Computed values

SiO2 on (110) silicon, interstitial H (charge +1; 1.7 Å into the Si from the interface; nearest its centre are H at 0.0 Å, Si at 1.6 Å and Si at 1.6 Å) in a stack
functional: PBEsol on HSE06 geometries
remark: atoms' shifts narrowly missed their lab check; one small model of the interface
initial-state O 1s binding-energy shift caused by the defect (one atom 3.7 Å from the defect's centre): 0.54 eV
initial-state Si 2p binding-energy shift caused by the defect (one atom 3.8 Å from the defect's centre): 0.58 eV
initial-state Si 2p binding-energy shift caused by the defect (one atom 4.0 Å from the defect's centre): 0.39 eV